an optimally tuned hybrid with spin-orbit coupling run on Rb3Y2(AsO4)3 [C2/c] finished: calculated VBM–CBM gap = 7.5 eV
r2SCAN meta-GGA run on Ni3Sc2Si [#194] finished: calculated VBM–CBM gap = 0.0 eV
HSE06 hybrid DFT run on SrI2 [#225] finished: calculated VBM–CBM gap = 4.1 eV
r²SCAN+rVV10 run on Ta2HfO7 [#46] finished: calculated VBM–CBM gap = 3.4 eV
r²SCAN+rVV10 run on NiZnSb2S5 [#8] finished: calculated VBM–CBM gap = 0.8 eV
HSE06 hybrid DFT run on ordered CuIn0.4Ga0.5Al0.1S2 [#82] finished: calculated VBM–CBM gap = 1.8 eV
HSE06 hybrid DFT run on InMn3Cs3AsF9 [#21] finished: calculated VBM–CBM gap = 2.7 eV
HSE06 hybrid DFT run on BiPbOF3 [#129] finished: calculated VBM–CBM gap = 4.3 eV